Computed values

| crystal | symmetry | case | method | remark | energy relative to the Fmm2 order [meV/atom] |
|---|---|---|---|---|---|
| orthorhombic Na<sub>4</sub>C<sub>4</sub>P<sub>3</sub>N | Pmm2, #25 | - | CAM-B3LYP | doubtful: it includes the strain energy of another functional's geometry | -0.733 |
| monoclinic Li<sub>2</sub>CdSiS<sub>2</sub>Se<sub>2</sub> | Cc, #9 | - | DFT-HSE06 | doubtful: it includes the strain energy of another functional's geometry | -1.492 |
| triclinic AgHg<sub>2</sub>InSe<sub>2</sub>S<sub>2</sub> | P1, #1 | - | DFT-r2SCAN | - | -0.552 |
| PbHg3S2Se2 | Pmm2 | Amm2 order | DFT (LDA) | doubtful: it includes the strain energy of another functional's geometry | 16.11 |
| monoclinic Ag<sub>2</sub>CdSiSe<sub>2</sub>Te<sub>2</sub> | Pm, #6 | - | sX-LDA | doubtful: it includes the strain energy of another functional's geometry | -2.038 |
| monoclinic Ag<sub>2</sub>CdSnSe<sub>2</sub>Te<sub>2</sub> | C2, #5 | - | r²SCAN50 | doubtful: it includes the strain energy of another functional's geometry | -10.81 |
| monoclinic Cu<sub>2</sub>CdSnS<sub>2</sub>Se<sub>2</sub> | C2, #5 | - | DFT-PBEsol | - | 1.845 |
| orthorhombic Cs2RbTaS2Se2 | Ccc2 | - | DFT-PBEsol | - | -7.305 |
| monoclinic Li<sub>2</sub>CdGeSe<sub>2</sub>Te<sub>2</sub> | C2, #5 | - | DFT (LDA) | doubtful: it includes the strain energy of another functional's geometry | -9.273 |
| Li2HgSnS2Te2 | Ama2 | - | DFT-PBEsol | - | 76.23 |
| monoclinic Cu<sub>2</sub>HgSnS<sub>2</sub>Se<sub>2</sub> | C2, #5 | - | optPBE-vdW | doubtful: it includes the strain energy of another functional's geometry | 1.090 |
| orthorhombic Li<sub>2</sub>HgSiS<sub>2</sub>Se<sub>2</sub> | Aem2, #39 | - | DFT-HSE06 | - | 4.842 |
| orthorhombic Cd<sub>2</sub>Zn<sub>2</sub>SeTe<sub>3</sub> | Fmm2, #42 | C2 atomic arrangement | HSEsol | doubtful: it includes the strain energy of another functional's geometry | 0.081 |
| orthorhombic Ag<sub>2</sub>HgGeS<sub>2</sub>Te<sub>2</sub> | Aem2, #39 | - | DFT-PBEsol | - | -2.688 |
| orthorhombic Ir<sub>2</sub>Pd<sub>2</sub>CoNi<sub>3</sub>Si<sub>4</sub> | Fmm2, #42 | C2 atomic arrangement | BEEF-vdW | doubtful: it includes the strain energy of another functional's geometry | -0.237 |
| orthorhombic In<sub>2</sub>Ga<sub>2</sub>Te<sub>3</sub>S | Cmcm, #63 | - | DFT-r2SCAN | - | -1.115 |